First-principles data

We ran r2SCAN on LiSmCu₂P₂ (space group P-3m1) and found that its mean Bader basin volume (Li) is 3.1 Å³, its mean Bader basin volume (Sm) is 17.6 Å³, its mean Bader basin volume (Cu) is 13.7 Å³ and its mean Bader basin volume (P) is 21.9 Å³.

When Sr₂EuMoO₆ (space group C2/m) is calculated with HSE06, the theoretical least direct gap is 0.29 eV.

When AgBi₂S₃Cl (space group P2₁/m) is calculated with r2SCAN, the r2SCAN gap without the coupling is 1.00 eV.

We ran r²SCAN+U on BaAcMnO₄ (space group I4mm) and found that its interband ε2 (0.5 eV) is 4.8, its interband ε2 (0.75 eV) is 3.9, its interband ε2 (1 eV) is 3.2, its interband ε2 (1.25 eV) is 3.4, its interband ε2 (1.5 eV) is 2.0 and its interband ε2 (2 eV) is 1.6.

When Ra₃Si₆O₉N₄ (space group P3) is calculated with r2SCAN, the distance to the next valence band is 0.15 eV.

When PtTi3Te6 (space group R-3) is calculated with r2SCAN, the interband ε2 (0.5 eV) is 56, the interband ε2 (0.75 eV) is 39, the interband ε2 (1 eV) is 19, the interband ε2 (1.25 eV) is 16, the interband ε2 (1.5 eV) is 18 and the interband ε2 (2 eV) is 13.

When Mg6RhSn2 (space group P-62m) is calculated with r2SCAN, the states at Fermi level with spin-orbit coupling is 0.37 per eV per atom.

When Sc₆Sb₅Te (space group C2/m) is calculated with r²SCAN+rVV10, the reflectance (450 nm) is 43 %, the reflectance (550 nm) is 43 %, the reflectance (633 nm) is 42 % and the reflectance (650 nm) is 42 %.

We ran r2SCAN on AgIn₂ (space group Fm-3m) and found that its permittivity at 633 nm (ε1) is -36 and its permittivity at 633 nm (ε2) is 23.

We ran r2SCAN on Ir₂S₃ (space group R-3c) and found that its hole mass (in the ab plane) is 1.2 m_e and its hole mass (along c) is 0.77 m_e.

When Pd₂AuZn (space group I4/mmm) is calculated with r2SCAN, the formation energy is -0.36 eV/atom.

We ran r2SCAN on Sr₂ScIr₄Ge₃ (space group P-4m2) and found that its colour CIELAB (L*) is 71, its colour CIELAB (a*) is 4, its colour CIELAB (b*) is -2 and its colour CIELAB (C*) is 4.

We ran r2SCAN on LaCu₄Al (space group Cmmm) and found that its elastic constant (C44) is 44.4 GPa, its elastic constant (C55) is 60.7 GPa and its elastic constant (C66) is 36.4 GPa.

When SrPaNb₂O₈ (space group I-4) is calculated with r2SCAN, the electron density of states mass is 13 m_e, the effective density of conduction states at 300 K is 1.2e+21 per cm³, the distance to the next conduction band of its spin is 0.01 eV, the hole density of states mass is 21 m_e and the effective density of valence states at 300 K is 2.4e+21 per cm³.

We ran r2SCAN on Nb₇Mo₅ (space group Cmmm) and found that its nearest neighbours (Nb–Mo) is 2.76 Å, its nearest neighbours (Mo–Mo) is 2.78 Å and its nearest neighbours (Nb–Nb) is 2.84 Å.

When Ca₂Rh₂O₇ (space group Fd-3m) is calculated with r2SCAN, the mean Bader charge (Ca) is 1.60 e, the mean Bader charge (Rh) is 1.85 e and the mean Bader charge (O) is -0.99 e.